HfO2 (space group Pca21), W on Hf's site next to a vacancy of Hf, in the lowest form on its migration path by DFT-r2SCAN (remark: a rival form or path lies close; not checked against measurements) -> relaxation volume for q = -2, EF at the VBM 5.7 Å^3, Ω_rel for q = -2 with EF at the conduction-band minimum 2.1 Å^3
4H-SiC (space group P6_3mc), N(C)-O(i) associate, energetically preferred configuration in each charge state by DFT-HSE06 (remark: not checked against measurements) -> relaxation volume for q = -1, EF at the VBM 7.1 Å^3, Ω_rel for q = -1 with EF at the conduction-band minimum 6.7 Å^3, sensitivity of the defect formation energy to biaxial tensile strain in the (001) plane, charge state -1, electron chemical potential at the VBM -166 meV/%, minimum ∂E_form/∂ε over orientations, uniaxial tension along [100] with lateral relaxation, charge state -1, Fermi level at Ev -69 meV/%, max ∂E_form/∂ε for [100] uniaxial stress, tension positive, maximum taken over orientations, charge state q = -1, εF = VBM -64 meV/%
AlN, Ga(Al)-Vac(N) associate, energetically preferred configuration in each charge state by DD-r2SCAN (remark: not checked against measurements) -> relaxation volume in charge state 0 0.9 Å^3, dE_f/dε for biaxial strain in the (001) plane, tension positive, q = 0 -6 meV/%, strain derivative of the defect formation energy for uniaxial stress along [100] (tensile strain positive), charge state 0, minimum over defect orientations -36 meV/%, strain sensitivity of the defect formation energy under [100] uniaxial tensile stress, signed maximum over orientations (q = 0) 25 meV/%
Si, point defect Cu(i), lowest-energy structure on the migration pathway by DFT-PBEsol (remark: the same calculation in r2SCAN missed its lab check) -> relaxation volume for q = +1, EF at the VBM 5.4 Å^3, Ω_rel for q = +1 with EF at the conduction-band minimum 2.4 Å^3
GaN, point defect Rh(Ga), energetically preferred configuration in each charge state by DD-r2SCAN (remark: not checked against measurements) -> relaxation volume for q = -1, EF at the VBM 6.5 Å^3, Ω_rel for q = -1 with EF at the conduction-band minimum 0.5 Å^3, sensitivity of the defect formation energy to biaxial tensile strain in the (001) plane, charge state -1, electron chemical potential at the VBM -98 meV/%, strain derivative of the defect formation energy under uniaxial tension along [100], charge state -1, Fermi level at the VBM -33 meV/%
alpha-Al2O3 (space group R-3c), N(O)-N(O) associate, energetically preferred configuration in each charge state by DFT-HSE06 (remark: not checked against measurements) -> relaxation volume for q = +1, EF at the VBM 5.6 Å^3, Ω_rel for q = +1 with EF at the conduction-band minimum 13.8 Å^3
InGaZnO4 (space group P2/m), Si(Ga)-Zn(Ga) associate, cation-ordered structure, lowest-energy configuration for each charge state by DD-r2SCAN (remark: not checked against measurements) -> relaxation volume in charge state 0 0.2 Å^3, dE_f/dε for biaxial strain in the (001) plane, tension positive, q = 0 84 meV/%, slope of defect formation energy vs. axial tensile strain, uniaxial stress in the [100] direction, q = 0 34 meV/%
beta-Ga2O3 (space group C2/m), point defect As(i), lowest-energy structure on the migration pathway by DFT-r2SCAN (remark: a rival form or path lies close; not checked against measurements) -> relaxation volume for q = +3, EF at the VBM 20.9 Å^3, Ω_rel for q = +3 with EF at the conduction-band minimum 42.6 Å^3